Ir(Me-amd)(CO)2 adsorbed on Ir(111) precovered with 1.9 Me-amd per nm², 1.61 nm² cell, Me-amd: N,N'-dimethylacetamidinate
functional: RPBE//rev-vdW-DF2
remark: the same calculation in rev-vdW-DF2 missed its lab check on clean surfaces
adsorption energy, with more negative values meaning stronger binding: 0.36 eV
coverage-induced change in adsorption energy from the clean surface (positive if weaker): 1.82 eV